First-principles data

crystal & symmetry & case & method & result \\
\hline
trigonal Co3PdMn2 & P3m1, trigonal & - & DFT (PBEsol) & net spin moment 0.88 μ_B/atom \\
monoclinic GaNbS4 & P2/m, monoclinic & (100)-plane biaxial strain: -1.5% & PBE+D3(BJ) & mean atomic volume 19.0 A^3/atom \\
rhombohedral Fe2Co4InSi & R-3m, rhombohedral & - & MACE-MPA-0 (machine-learned potential) & shear modulus (VRH average) 80.24 GPa; Young's modulus (Voigt–Reuss–Hill average) 211.2 GPa; elastic stiffness c11 343.1 GPa; elastic stiffness c12 137.0 GPa; elastic stiffness c13 122.6 GPa; elastic stiffness c33 281.1 GPa \\
orthorhombic Sb2CoAlO6 & Pmm2, orthorhombic & - & rev-vdW-DF2 & largest atomic spin magnetic moment 2.779 μ_B \\